First-principles data

r2SCAN meta-GGA run on Zr3Bi2Te [Cmcm] finished: electric field gradient (EFG) Vzz at bismuth nuclei = -29.5 ×10²¹ V/m², quadrupole asymmetry parameter for bismuth = 0.81, Bi quadrupolar coupling magnitude = 301 MHz, highest NQR transition frequency for Bi = 47.4 MHz, electric field gradient (EFG) Vzz at tellurium nuclei = 4.53 ×10²¹ V/m², quadrupole asymmetry parameter for tellurium = 0.31
r2SCAN+rVV10 run on NaAgPb2I6 [R3] finished: electric field gradient (EFG) Vzz at sodium nuclei = 0.02 ×10²¹ V/m², quadrupole asymmetry parameter for sodium = 0.00, Na quadrupolar coupling magnitude = 0.051 MHz, highest NQR transition frequency for Na = 0.026 MHz, electric field gradient (EFG) Vzz at silver nuclei = -0.032 ×10²¹ V/m², quadrupole asymmetry parameter for silver = 0.00
r2SCAN+rVV10 run on LaZrSb3 [Pbcm] finished: electric field gradient (EFG) Vzz at lanthanum nuclei = -4.68 ×10²¹ V/m², quadrupole asymmetry parameter for lanthanum = 0.05, La quadrupolar coupling magnitude = 23.3 MHz, highest NQR transition frequency for La = 4.99 MHz, electric field gradient (EFG) Vzz at zirconium nuclei = -7.41 ×10²¹ V/m², quadrupole asymmetry parameter for zirconium = 0.02
r2SCAN meta-GGA run on YAg2Zn9 [R-3m] finished: electric field gradient (EFG) Vzz at yttrium nuclei = 2.42 ×10²¹ V/m², quadrupole asymmetry parameter for yttrium = 0.00, electric field gradient (EFG) Vzz at silver nuclei = 0.75 ×10²¹ V/m², quadrupole asymmetry parameter for silver = 0.00
r2SCAN meta-GGA run on Cr2Rh3Pt3 [Pmmm] finished: electric field gradient (EFG) Vzz at chromium nuclei = -0.28 ×10²¹ V/m², quadrupole asymmetry parameter for chromium = 0.95, Cr quadrupolar coupling magnitude = 1.00 MHz, highest NQR transition frequency for Cr = 0.572 MHz
r2SCAN meta-GGA run on BaRh2Sn [Pmmn] finished: electric field gradient (EFG) Vzz at tin nuclei = 9.79 ×10²¹ V/m², quadrupole asymmetry parameter for tin = 0.54
r2SCAN meta-GGA run on YAlIrO6 [P-31c] finished: electric field gradient (EFG) Vzz at yttrium nuclei = -4.42 ×10²¹ V/m², quadrupole asymmetry parameter for yttrium = 0.10, electric field gradient (EFG) Vzz at aluminum nuclei = 0.31 ×10²¹ V/m², quadrupole asymmetry parameter for aluminum = 0.14, Al quadrupolar coupling magnitude = 1.11 MHz, highest NQR transition frequency for Al = 0.333 MHz
r2SCAN+rVV10 run on Ba4Te3Br2 [C2/m] finished: electric field gradient (EFG) Vzz at bromine nuclei = 1.71 ×10²¹ V/m², quadrupole asymmetry parameter for bromine = 0.59, Br quadrupolar coupling magnitude = 12.7 MHz, highest NQR transition frequency for Br = 6.72 MHz
r2SCAN+rVV10 run on Rb2CuTaS4 [Fddd] finished: electric field gradient (EFG) Vzz at sulfur nuclei = 4.39 ×10²¹ V/m², quadrupole asymmetry parameter for sulfur = 0.17, S quadrupolar coupling magnitude = 7.36 MHz, highest NQR transition frequency for S = 3.70 MHz
r2SCAN meta-GGA run on TaMo5 [Cmmm] finished: electric field gradient (EFG) Vzz at tantalum nuclei = -3.27 ×10²¹ V/m², quadrupole asymmetry parameter for tantalum = 0.05, Ta quadrupolar coupling magnitude = 251 MHz, highest NQR transition frequency for Ta = 53.7 MHz
r2SCAN meta-GGA run on Ta5CrFe4 [P4/mmm] finished: electric field gradient (EFG) Vzz at chromium nuclei = 2.10 ×10²¹ V/m², quadrupole asymmetry parameter for chromium = 0.00, Cr quadrupolar coupling magnitude = 7.62 MHz, highest NQR transition frequency for Cr = 3.81 MHz
r2SCAN meta-GGA run on LaNi2SnGe [P4/nmm] finished: electric field gradient (EFG) Vzz at germanium nuclei = -0.49 ×10²¹ V/m², quadrupole asymmetry parameter for germanium = 0.00, Ge quadrupolar coupling magnitude = 2.32 MHz, highest NQR transition frequency for Ge = 0.386 MHz
r2SCAN meta-GGA run on Zr3PdZn3 [Imm2] finished: electric field gradient (EFG) Vzz at palladium nuclei = 11.0 ×10²¹ V/m², quadrupole asymmetry parameter for palladium = 0.43, Pd quadrupolar coupling magnitude = 175 MHz, highest NQR transition frequency for Pd = 50.9 MHz
r2SCAN+rVV10 run on Cs3CuTeS9 [Cmce] finished: electric field gradient (EFG) Vzz at copper nuclei = 2.08 ×10²¹ V/m², quadrupole asymmetry parameter for copper = 0.23, Cu quadrupolar coupling magnitude = 11.1 MHz, highest NQR transition frequency for Cu = 5.58 MHz, electric field gradient (EFG) Vzz at tellurium nuclei = -39.1 ×10²¹ V/m², quadrupole asymmetry parameter for tellurium = 0.25
r2SCAN meta-GGA run on YZr2Si2 [P4/mbm] finished: electric field gradient (EFG) Vzz at silicon nuclei = 1.99 ×10²¹ V/m², quadrupole asymmetry parameter for silicon = 0.61
r2SCAN meta-GGA run on ScTaPt2Sn2 [Pmn21] finished: electric field gradient (EFG) Vzz at scandium nuclei = 1.32 ×10²¹ V/m², quadrupole asymmetry parameter for scandium = 0.27, Sc quadrupolar coupling magnitude = 7.01 MHz, highest NQR transition frequency for Sc = 1.49 MHz, electric field gradient (EFG) Vzz at tantalum nuclei = -4.39 ×10²¹ V/m², quadrupole asymmetry parameter for tantalum = 0.70
r2SCAN meta-GGA run on Ta3GaN [Cmcm] finished: electric field gradient (EFG) Vzz at gallium nuclei = -3.29 ×10²¹ V/m², quadrupole asymmetry parameter for gallium = 0.36, Ga quadrupolar coupling magnitude = 13.6 MHz, highest NQR transition frequency for Ga = 6.95 MHz, electric field gradient (EFG) Vzz at nitrogen nuclei = -2.05 ×10²¹ V/m², quadrupole asymmetry parameter for nitrogen = 0.77
r2SCAN meta-GGA run on LuPtGa [Pnma] finished: electric field gradient (EFG) Vzz at lutetium nuclei = 6.39 ×10²¹ V/m², quadrupole asymmetry parameter for lutetium = 0.34, Lu quadrupolar coupling magnitude = 539 MHz, highest NQR transition frequency for Lu = 114 MHz, electric field gradient (EFG) Vzz at gallium nuclei = 8.85 ×10²¹ V/m², quadrupole asymmetry parameter for gallium = 0.14
r2SCAN meta-GGA run on AgVOF4 [P21/c] finished: electric field gradient (EFG) Vzz at silver nuclei = -3.73 ×10²¹ V/m², quadrupole asymmetry parameter for silver = 0.43, electric field gradient (EFG) Vzz at vanadium nuclei = -1.71 ×10²¹ V/m², quadrupole asymmetry parameter for vanadium = 0.39, V quadrupolar coupling magnitude = 2.15 MHz, highest NQR transition frequency for V = 0.453 MHz
r2SCAN+rVV10 run on BaAgP [Cmcm] finished: electric field gradient (EFG) Vzz at barium nuclei = -12.0 ×10²¹ V/m², quadrupole asymmetry parameter for barium = 0.17, Ba quadrupolar coupling magnitude = 68.6 MHz, highest NQR transition frequency for Ba = 34.5 MHz, electric field gradient (EFG) Vzz at silver nuclei = -23.2 ×10²¹ V/m², quadrupole asymmetry parameter for silver = 0.10
r2SCAN meta-GGA run on Y5Ag4Ga [P4/mmm] finished: electric field gradient (EFG) Vzz at gallium nuclei = -2.89 ×10²¹ V/m², quadrupole asymmetry parameter for gallium = 0.00, Ga quadrupolar coupling magnitude = 12.0 MHz, highest NQR transition frequency for Ga = 5.98 MHz
r2SCAN+rVV10 run on Ca2LaRu [Cmcm] finished: electric field gradient (EFG) Vzz at calcium nuclei = 1.09 ×10²¹ V/m², quadrupole asymmetry parameter for calcium = 0.56, Ca quadrupolar coupling magnitude = 1.08 MHz, highest NQR transition frequency for Ca = 0.224 MHz, electric field gradient (EFG) Vzz at lanthanum nuclei = -11.8 ×10²¹ V/m², quadrupole asymmetry parameter for lanthanum = 0.27
r2SCAN meta-GGA run on Zr3Pd4In2 [P-3m1] finished: electric field gradient (EFG) Vzz at indium nuclei = -6.28 ×10²¹ V/m², quadrupole asymmetry parameter for indium = 0.00, In quadrupolar coupling magnitude = 117 MHz, highest NQR transition frequency for In = 19.5 MHz
r2SCAN+U run on Ti3NbV2(PO4)6 [R3] finished: electric field gradient (EFG) Vzz at niobium nuclei = -2.39 ×10²¹ V/m², quadrupole asymmetry parameter for niobium = 0.01, Nb quadrupolar coupling magnitude = 18.5 MHz, highest NQR transition frequency for Nb = 3.08 MHz